Relaxed structures from a DFT study of Cd on Ga's site at the As core of the 90° Shockley partial in GaAs (F-43m)

They can include metastable forms and reference structures, such as a clean host or a free molecule. Learned potentials proposed many of the starting structures, and made any amorphous part.

The defect in the dipole's cell (As288CdGa287, charge +1), relaxed in r2SCAN:
576
Lattice="19.6274 -19.6999 0.0151 21.968 19.6999 -0.0305 0 0 16.0337" pbc="T T T"
Ga 22.727 -15.988 0.01
As 15.676 -13.535 0.017
As 22.623 -13.534 0.006
Ga 17.989 -12.712 0.011
As 17.968 -10.248 0.008
Ga 20.284 -9.433 0.005
As 20.32 -6.973 0.005
As 27.202 -6.988 0.001
Ga 22.637 -6.152 0.002
Ga 29.507 -6.197 0.019
Ga 8.6 -6.124 0.014
Ga 15.701 -6.14 0
As 8.508 -3.66 0.016
As 15.823 -3.682 -0.002
As 22.754 -3.692 -0.001
As 29.565 -3.742 0.014
Ga 3.817 -2.873 0.01
Ga 18.183 -2.869 0.002
As 18.518 -0.423 0.001
Ga 1.116 0.423 0.007
As 21.135 2.873 -0.006
As 14.352 3.002 -0.004
Ga 23.468 3.709 -0.009
Ga 16.642 3.756 -0.003
As 30.613 6.097 0.033
As 16.711 6.189 0.006
As 23.584 6.163 -0.004
Ga 19.007 6.994 -0.002
Ga 25.918 6.97 0.001
Ga 32.951 6.992 0.014
As 12.134 9.415 -0.01
As 19.026 9.439 0.003
As 25.953 9.434 -0.003
Ga 14.432 10.211 0.028
Ga 21.326 10.263 -0.007
Ga 28.281 10.252 0.009
As 21.286 12.718 -0.012
As 28.252 12.722 -0.008
Ga 16.69 13.471 -0.008
Ga 23.59 13.54 -0.014
As 23.479 15.998 -0.024
Ga 18.858 16.79 -0.026
As 3.469 -0.417 0.06
Ga 7.896 0.426 0.069
Ga 30.547 3.601 0.092
As 14.405 12.647 0.071
Ga 31.878 -3.001 0.219
Ga 13.895 0.62 0.246
As 32.439 -0.618 0.735
Ga 11.624 0.618 1.331
As 34.745 -0.586 1.739
Ga 12.176 -6.06 1.947
As 12.234 -3.572 1.861
As 28.742 -0.506 1.946
Ga 24.316 0.427 1.931
As 10.967 2.937 1.903
As 16.984 -16.815 2.005
Ga 19.282 -15.987 2.011
As 19.167 -13.534 2.01
As 26.045 -13.499 1.99
Ga 14.449 -12.717 2.015
Ga 21.468 -12.712 2.007
As 21.435 -10.259 2.006
As 28.308 -10.253 1.992
As 14.481 -10.237 2.009
Ga 30.617 -9.501 2.003
Ga 9.82 -9.391 2.029
Ga 16.805 -9.419 2.013
Ga 23.735 -9.434 2.007
As 30.608 -7.076 2.009
As 16.845 -6.953 2.018
As 23.761 -6.984 2.005
As 9.827 -6.897 2.015
Ga 26.065 -6.181 2.001
Ga 19.178 -6.148 2.011
As 5.027 -3.676 2.023
As 19.301 -3.688 2.017
As 26.148 -3.729 1.997
Ga 28.45 -2.952 2.01
Ga 35.108 -3.004 2.006
Ga 21.638 -2.857 2.002
Ga 14.671 -2.821 1.982
As 21.959 -0.41 1.982
Ga 17.482 0.429 2.023
Ga 39.279 0.438 1.961
As 4.242 2.876 1.998
As 17.712 2.879 2.003
As 24.623 2.872 1.986
Cd 34.088 3.531 1.976
Ga 20.02 3.705 2.001
Ga 26.998 3.665 1.997
Ga 6.492 3.765 1.962
Ga 13.213 3.826 1.977
As 27.091 6.135 2
As 13.27 6.241 2.005
As 20.129 6.158 2.002
As 34.099 6.169 1.992
Ga 29.446 6.932 2.04
Ga 8.702 7.018 1.95
Ga 15.578 6.988 2.012
Ga 22.44 6.987 2.001
As 15.583 9.422 2.027
As 22.476 9.445 2
As 29.467 9.425 2.013
Ga 17.875 10.243 2.008
Ga 24.793 10.265 2
As 17.835 12.689 2.006
As 24.765 12.728 1.994
Ga 20.123 13.521 1.995
Ga 27.083 13.559 1.999
As 20.012 15.972 1.982
Ga 22.29 16.815 1.977
As 21.976 19.272 1.975
Ga 32.893 -6.291 2.117
Ga 7.345 -2.807 2.06
As 15.178 -0.402 2.064
Ga 4.639 0.431 2.057
As 31.563 2.71 2.142
As 32.86 -3.862 2.242
As 7.028 -0.351 2.199
Ga 30.967 0.373 2.438
As 11.758 -0.366 3.666
Ga 11.171 -2.766 3.918
As 38.104 -0.441 3.914
Ga 27.626 0.401 3.907
Ga 35.735 0.429 3.917
Ga 9.859 3.814 3.935
As 9.846 6.24 3.948
As 20.445 -16.822 4.014
Ga 22.729 -15.986 4.015
As 15.674 -13.545 4.004
As 22.616 -13.539 4.012
Ga 17.988 -12.72 4.011
Ga 24.904 -12.715 4.008
As 17.971 -10.257 4.011
As 24.863 -10.272 4.008
As 10.975 -10.236 4.04
Ga 27.158 -9.476 4
Ga 13.304 -9.387 4.004
Ga 20.286 -9.44 4.011
As 20.324 -6.982 4.01
As 27.155 -7.045 4.006
As 13.324 -6.895 3.986
Ga 29.465 -6.334 4.012
Ga 22.636 -6.154 4.008
Ga 15.679 -6.111 4.02
Ga 8.672 -6.015 4.026
As 29.455 -3.923 4
As 36.239 -3.763 4.026
As 22.751 -3.699 4.005
As 15.773 -3.642 4.031
As 8.694 -3.503 4.029
Ga 3.791 -2.885 4.016
Ga 18.154 -2.85 4.017
Ga 25.065 -2.878 4
As 3.456 -0.428 4.015
As 25.326 -0.426 3.975
Ga 1.131 0.427 3.992
Ga 20.859 0.426 4.016
As 28.104 2.826 4.042
As 14.29 2.884 3.964
As 21.145 2.874 4.002
As 7.577 2.995 3.987
Ga 16.587 3.697 4.004
Ga 23.48 3.704 3.995
Ga 37.767 3.689 3.999
As 16.684 6.147 4.014
As 23.596 6.164 4
Ga 12.139 7.025 4.006
Ga 18.987 6.967 4.006
Ga 25.931 6.981 4.001
Ga 32.954 6.975 3.99
As 12.13 9.448 4.011
As 19.015 9.417 4.007
As 25.973 9.453 4
Ga 14.441 10.2 4.038
Ga 21.315 10.25 4.005
Ga 28.307 10.29 4.008
As 21.277 12.705 4
As 28.308 12.778 3.998
Ga 16.691 13.489 4.016
Ga 23.579 13.529 3.995
As 23.461 15.985 3.984
Ga 18.86 16.813 3.981
As 18.502 -0.405 4.065
Ga 14.059 0.421 4.058
As 35.485 2.833 4.06
Ga 30.522 3.596 4.127
As 30.607 6.091 4.069
As 14.425 12.627 4.078
Ga 31.664 -3.041 4.245
Ga 8.054 0.61 4.262
As 31.139 -0.643 4.765
Ga 10.32 0.613 5.348
As 28.839 -0.63 5.762
As 34.775 -0.501 5.928
Ga 39.263 0.425 5.926
As 10.946 2.932 5.914
As 16.999 -16.821 6.024
Ga 19.294 -15.991 6.027
As 19.163 -13.537 6.018
As 26.044 -13.499 6.024
Ga 14.506 -12.712 6.009
Ga 21.465 -12.718 6.019
As 21.431 -10.263 6.018
As 28.308 -10.256 6.005
As 14.483 -10.238 6.004
Ga 30.61 -9.481 6.032
Ga 9.816 -9.386 6.036
Ga 16.811 -9.428 6.013
Ga 23.73 -9.441 6.011
As 30.603 -7.055 6.04
As 16.85 -6.964 6.01
As 23.752 -6.993 6.014
As 9.825 -6.896 6.033
Ga 19.182 -6.153 6.013
Ga 26.057 -6.204 6.012
Ga 12.173 -6.06 6.01
As 26.121 -3.759 6.012
As 5.005 -3.702 6.013
As 19.306 -3.695 6.01
As 12.226 -3.567 6.005
Ga 28.421 -3.032 5.986
Ga 35.078 -2.954 6.019
Ga 21.643 -2.865 6.011
Ga 7.315 -2.829 6.014
As 21.964 -0.417 6.016
Ga 4.484 0.434 6.039
Ga 24.288 0.437 5.999
As 4.238 2.887 6.006
As 17.694 2.87 6.012
As 24.596 2.881 6.015
Ga 13.235 3.73 5.974
Ga 20.014 3.693 6.005
Ga 26.95 3.695 6.012
Ga 34.275 3.669 6.034
Ga 6.501 3.766 6.017
As 34.155 6.142 5.997
As 13.258 6.173 5.995
As 20.125 6.15 6.009
As 27.078 6.156 6.015
Ga 8.707 7.01 5.968
Ga 15.558 6.968 6.019
Ga 22.439 6.976 6.005
Ga 29.43 6.961 6.04
As 15.577 9.407 6.039
As 22.473 9.434 6.006
As 29.459 9.444 6.022
Ga 17.873 10.225 6.011
Ga 24.791 10.253 6.004
As 17.842 12.669 6.008
As 24.757 12.715 5.998
Ga 20.122 13.527 6.002
Ga 27.074 13.538 5.996
As 20.013 15.983 5.99
Ga 22.294 16.823 5.988
As 21.989 19.282 5.964
Ga 32.899 -6.292 6.093
Ga 14.636 -2.791 6.057
As 6.779 -0.409 6.097
Ga 17.328 0.428 6.068
As 31.92 2.827 6.135
As 32.864 -3.863 6.172
As 14.93 -0.339 6.195
Ga 32.549 0.445 6.446
As 10.19 -0.395 7.67
Ga 10.827 -2.792 7.919
As 25.496 -0.421 7.936
Ga 27.895 0.418 7.896
Ga 35.928 0.387 7.875
Ga 9.874 3.783 7.931
As 20.454 -16.823 8.028
Ga 22.737 -15.986 8.029
As 15.68 -13.536 8.022
As 22.625 -13.533 8.022
Ga 17.998 -12.713 8.025
Ga 24.905 -12.673 8.017
As 10.981 -10.259 8.035
As 17.967 -10.251 8.023
As 24.879 -10.232 8.017
Ga 13.313 -9.425 8.013
Ga 20.284 -9.434 8.022
Ga 27.182 -9.433 8.009
As 20.32 -6.974 8.022
As 27.201 -6.988 8.018
As 13.351 -6.946 7.992
Ga 22.638 -6.152 8.019
Ga 29.506 -6.199 8.036
Ga 8.599 -6.122 8.036
Ga 15.699 -6.146 8.018
As 36.231 -3.8 8.005
As 8.508 -3.659 8.036
As 15.822 -3.686 8.016
As 22.758 -3.691 8.018
As 29.561 -3.743 8.03
Ga 3.817 -2.873 8.028
Ga 18.181 -2.872 8.02
Ga 25.079 -2.863 8.01
As 18.516 -0.425 8.02
As 38.231 -0.439 7.96
Ga 1.12 0.422 8.027
Ga 20.842 0.426 8.004
As 35.453 2.82 8.032
As 7.63 2.892 7.998
As 21.132 2.873 8.016
As 28.185 2.856 7.979
As 14.351 3.002 8.012
Ga 23.463 3.709 8.016
Ga 37.765 3.704 8
Ga 16.64 3.756 8.013
As 30.607 6.098 8.043
As 9.84 6.212 7.967
As 16.71 6.189 8.023
As 23.584 6.163 8.015
Ga 32.949 6.946 8.004
Ga 12.14 6.987 7.997
Ga 19.007 6.994 8.014
Ga 25.918 6.973 8.018
As 12.134 9.414 8.007
As 19.026 9.439 8.018
As 25.951 9.436 8.016
Ga 14.432 10.208 8.044
Ga 21.325 10.264 8.01
Ga 28.279 10.252 8.026
As 21.286 12.719 8.007
As 28.251 12.722 8.01
Ga 16.692 13.462 8.008
Ga 23.589 13.54 8.003
As 23.48 15.997 7.993
Ga 18.852 16.799 7.994
As 3.47 -0.418 8.079
Ga 7.898 0.426 8.083
Ga 30.601 3.61 8.089
As 14.405 12.645 8.087
Ga 31.874 -3.014 8.232
Ga 13.895 0.62 8.263
As 32.431 -0.625 8.736
Ga 11.624 0.62 9.345
As 34.725 -0.622 9.753
As 12.233 -3.575 9.878
Ga 24.322 0.428 9.947
As 10.966 2.937 9.919
As 16.996 -16.818 10.023
Ga 19.296 -15.982 10.028
As 19.172 -13.531 10.027
As 26.046 -13.499 10.007
Ga 14.472 -12.755 10.031
Ga 21.473 -12.71 10.024
As 14.465 -10.268 10.025
As 21.438 -10.256 10.023
As 28.308 -10.254 10.009
Ga 30.617 -9.503 10.02
Ga 9.821 -9.404 10.045
Ga 16.797 -9.439 10.03
Ga 23.738 -9.43 10.024
As 30.606 -7.079 10.026
As 16.838 -6.968 10.035
As 23.767 -6.979 10.022
As 9.828 -6.906 10.032
Ga 19.173 -6.155 10.028
Ga 26.072 -6.172 10.018
Ga 12.175 -6.065 9.964
As 5.028 -3.676 10.04
As 19.3 -3.693 10.034
As 26.163 -3.716 10.015
Ga 35.105 -3.039 10.023
Ga 21.638 -2.859 10.019
Ga 28.469 -2.931 10.03
Ga 14.669 -2.823 9.999
As 28.788 -0.475 9.964
As 21.963 -0.411 9.999
Ga 17.479 0.429 10.04
Ga 39.278 0.431 9.981
As 4.252 2.877 10.014
As 17.707 2.878 10.02
As 24.634 2.873 10.003
Ga 34.165 3.567 10.019
Ga 20.014 3.706 10.019
Ga 27.016 3.665 10.013
Ga 6.499 3.766 9.978
Ga 13.212 3.826 9.993
As 27.092 6.135 10.016
As 34.102 6.069 10.01
As 13.269 6.241 10.022
As 20.128 6.158 10.019
Ga 8.703 7.018 9.967
Ga 15.577 6.988 10.028
Ga 22.439 6.988 10.018
As 15.583 9.421 10.044
As 22.474 9.445 10.017
As 29.466 9.423 10.03
Ga 17.876 10.24 10.025
Ga 24.791 10.267 10.017
As 17.836 12.685 10.023
As 24.764 12.729 10.011
Ga 20.122 13.524 10.012
Ga 27.083 13.559 10.016
As 20.009 15.977 9.998
Ga 22.29 16.814 9.994
As 21.976 19.272 9.994
Ga 32.892 -6.299 10.133
Ga 7.345 -2.805 10.076
As 15.176 -0.404 10.081
Ga 4.643 0.432 10.073
Ga 29.445 6.932 10.056
As 7.031 -0.349 10.214
As 31.711 2.769 10.154
As 32.852 -3.87 10.258
Ga 31.036 0.395 10.471
As 11.754 -0.366 11.682
Ga 11.168 -2.766 11.934
As 38.084 -0.431 11.927
Ga 27.643 0.406 11.919
Ga 35.69 0.412 11.891
As 20.46 -16.822 12.024
Ga 22.741 -15.983 12.028
As 15.677 -13.547 12.033
As 22.619 -13.537 12.03
Ga 17.997 -12.721 12.031
Ga 24.907 -12.713 12.025
As 10.982 -10.269 12.044
As 17.969 -10.26 12.03
As 24.865 -10.27 12.025
Ga 27.16 -9.473 12.016
Ga 13.304 -9.399 12.024
Ga 20.286 -9.441 12.028
As 20.324 -6.982 12.027
As 27.158 -7.042 12.023
As 13.322 -6.904 12.001
Ga 29.467 -6.331 12.029
Ga 22.637 -6.153 12.024
Ga 15.677 -6.117 12.036
Ga 8.671 -6.015 12.038
As 29.458 -3.918 12.019
As 36.241 -3.774 12.043
As 22.755 -3.698 12.021
As 15.771 -3.646 12.046
As 8.693 -3.503 12.042
Ga 3.792 -2.886 12.032
Ga 18.153 -2.853 12.032
Ga 25.071 -2.875 12.016
As 3.46 -0.428 12.03
As 25.34 -0.423 11.988
Ga 1.136 0.426 12.007
Ga 20.858 0.425 12.03
As 28.15 2.827 12.042
As 14.288 2.885 11.981
As 21.143 2.874 12.016
As 35.425 2.852 11.989
As 7.579 2.995 12.005
Ga 16.585 3.697 12.021
Ga 23.478 3.704 12.005
Ga 37.765 3.692 11.991
Ga 9.861 3.814 11.952
As 16.683 6.147 12.031
As 9.847 6.239 11.965
As 23.596 6.164 12.015
Ga 32.951 6.931 12.034
Ga 12.139 7.024 12.024
Ga 18.986 6.967 12.023
Ga 25.931 6.983 12.017
As 12.13 9.447 12.028
As 19.015 9.417 12.025
As 25.971 9.454 12.016
Ga 21.314 10.25 12.021
Ga 28.304 10.288 12.026
As 21.277 12.705 12.015
As 28.308 12.777 12.013
Ga 16.693 13.48 12.034
Ga 23.579 13.529 12.012
As 23.462 15.985 12
Ga 18.854 16.818 11.995
As 18.501 -0.407 12.08
Ga 14.056 0.421 12.074
As 30.602 6.091 12.091
Ga 14.441 10.198 12.056
As 14.424 12.625 12.096
Ga 30.587 3.602 12.163
Ga 31.668 -3.039 12.264
Ga 8.053 0.61 12.278
As 31.152 -0.636 12.794
Ga 10.322 0.613 13.37
As 28.844 -0.624 13.779
As 34.77 -0.507 13.925
Ga 39.261 0.422 13.94
As 10.946 2.932 13.933
As 17.003 -16.822 14.015
Ga 19.297 -15.99 14.022
As 19.163 -13.537 14.039
As 26.044 -13.499 14.041
Ga 14.507 -12.711 14.042
Ga 21.465 -12.717 14.036
As 21.431 -10.263 14.035
As 28.308 -10.256 14.021
As 14.483 -10.238 14.025
Ga 30.61 -9.481 14.049
Ga 9.815 -9.386 14.038
Ga 16.812 -9.427 14.033
Ga 23.731 -9.44 14.028
As 16.851 -6.964 14.027
As 23.754 -6.992 14.03
As 9.825 -6.896 14.038
Ga 19.182 -6.153 14.029
Ga 26.059 -6.202 14.029
Ga 12.173 -6.06 14.023
As 26.124 -3.757 14.028
As 5.005 -3.702 14.029
As 19.306 -3.695 14.025
As 12.225 -3.567 14.019
Ga 28.425 -3.028 14.006
Ga 35.076 -2.957 14.028
Ga 21.643 -2.865 14.025
Ga 7.316 -2.831 14.029
As 21.965 -0.417 14.029
Ga 24.288 0.438 14.008
As 4.238 2.887 14.024
As 17.694 2.87 14.028
As 24.6 2.881 14.017
Ga 13.236 3.731 13.992
Ga 20.014 3.693 14.02
Ga 26.956 3.694 14.007
Ga 34.281 3.672 14.046
Ga 6.502 3.766 14.036
As 34.156 6.144 14.039
As 13.258 6.173 14.013
As 20.125 6.15 14.026
As 27.079 6.155 14.028
Ga 8.707 7.01 13.986
Ga 15.558 6.968 14.037
Ga 22.44 6.976 14.02
As 22.473 9.435 14.022
As 29.459 9.443 14.037
Ga 17.873 10.225 14.03
Ga 24.791 10.253 14.021
As 17.842 12.669 14.028
As 24.757 12.715 14.015
Ga 20.122 13.526 14.016
Ga 27.074 13.538 14.012
As 20.013 15.982 14
Ga 22.294 16.822 14.003
As 21.989 19.281 13.974
As 30.602 -7.055 14.056
Ga 32.898 -6.291 14.111
Ga 14.636 -2.791 14.072
As 6.782 -0.41 14.114
Ga 4.486 0.436 14.055
Ga 17.327 0.428 14.083
Ga 29.431 6.96 14.073
As 15.577 9.407 14.057
As 32.862 -3.863 14.193
As 14.929 -0.339 14.211
As 31.924 2.832 14.185
Ga 32.555 0.448 14.485
As 10.189 -0.396 15.691
Ga 10.827 -2.793 15.935
As 25.484 -0.424 15.95
Ga 27.879 0.415 15.912
Ga 35.955 0.382 15.851
As 20.441 -16.822 16.039
Ga 24.903 -12.674 16.034
As 10.973 -10.224 16.039
As 24.878 -10.233 16.034
Ga 13.313 -9.413 16.032
Ga 27.181 -9.433 16.025
As 13.353 -6.937 16.007
As 36.229 -3.79 16.022
Ga 25.073 -2.865 16.025
As 38.246 -0.455 15.973
Ga 20.844 0.427 16.017
As 35.526 2.782 15.951
As 7.628 2.892 16.018
As 28.146 2.854 15.984
Ga 37.774 3.7 15.987
Ga 9.873 3.783 15.95
As 9.84 6.212 15.984
Ga 12.14 6.987 16.014
